gas-phase dissociative ionization e⁻ + B(O)Me → BO + CH3⁺ + 2 e⁻ by B2GP-PLYP-D3(BJ)//ωB97X-D3(BJ) (remark: not checked against measurements) => E_th (thermochemical, 0 K) 14.61 eV
dissociative electron attachment to gas-phase AlOI yielding AlI⁻ + O by B2GP-PLYP-D3(BJ)//ωB97X-D3(BJ) (remark: not checked against measurements) => E_th (thermochemical, 0 K) 4.07 eV
gas-phase ion-pair formation e⁻ + IrMe(CO)2 → IrMe(CO)⁻ + CO⁺ + e⁻ by r²SCAN-D4//ωB97X-D3(BJ) (remark: not checked against measurements) => E_th (thermochemical, 0 K) 14.05 eV
the gas-phase dissociative ionization e⁻ + GeHCl → GeH + Cl⁺ + 2 e⁻ by B2GP-PLYP-D3(BJ)//ωB97X-D3(BJ) (remark: not checked against measurements) => E_th (thermochemical, 0 K) 16.88 eV
gas-phase dissociative electron attachment e⁻ + Si(NMe2)2(OiPr) → Si(NMe2)2 + OiPr⁻ by r²SCAN-D4//ωB97X-D3(BJ) (remark: not checked against measurements) => E_th (thermochemical, 0 K) 1.37 eV
gas-phase dissociative electron attachment e⁻ + Si(vinyl)F2 → Si(vinyl)F + F⁻ by ωB97M-V//ωB97X-D3(BJ) (remark: not checked against measurements) => E_th (thermochemical, 0 K) 1.53 eV
the gas-phase ion-pair formation e⁻ + C6HF5 → C6F5⁺ + H⁻ + e⁻, parent molecule: pentafluorobenzene by ωB97M-V//ωB97X-D3(BJ) (remark: not checked against measurements; a ground state's spin is unsure; spin-contaminated) => E_th (thermochemical, 0 K) 13.97 eV
dissociative electron capture by gaseous C2F5I to give CF3CFI + F⁻, parent molecule: pentafluoroiodoethane by r²SCAN-D4//ωB97X-D3(BJ) (remark: not checked against measurements) => E_th (thermochemical, 0 K) 1.45 eV
reaction W(CO)5(OH2)(g) + e⁻ → W(CO)5⁻(g) + H2O(g) by ωB97M-V//ωB97X-D3(BJ) (remark: not checked against measurements) => E_th (thermochemical, 0 K) -1.18 eV
dissociative electron ionisation of isolated HfF4(CO) (products: HfF4, CO⁺, 2 e⁻) by r²SCAN-D4//ωB97X-D3(BJ) (remark: not checked against measurements) => E_th (thermochemical, 0 K) 14.15 eV
the gas-phase dissociative electron attachment e⁻ + TaH2Cl2 → TaH2Cl + Cl⁻ by CCSD(T)//ωB97X-D3(BJ) (remark: not checked against measurements) => E_th (thermochemical, 0 K) 1.49 eV
the gas-phase dissociative ionization e⁻ + Mo(PF3) → Mo + PF3⁺ + 2 e⁻ by r²SCAN-D4//ωB97X-D3(BJ) (remark: not checked against measurements; a ground state's spin is unsure) => E_th (thermochemical, 0 K) 11.20 eV